First-principles data

crystal, system, functional, ⁴³Ca quadrupolar coupling constant CQ [MHz], Voronoi spin population of the atom [electrons]
m-HfO₂, "(Ca_Hf + C_O) complex, charge -1, spin 1/2, on the O site with 3 Hf at a mean 2.08 Å, about C1 symmetry, nucleus: Ca with 6 O at 2.20 to 2.41 Å, part of the defect, 2.93 Å from the atom with the most spin", DD-PBE0 on HSE06 geometries, -3.90, 0.000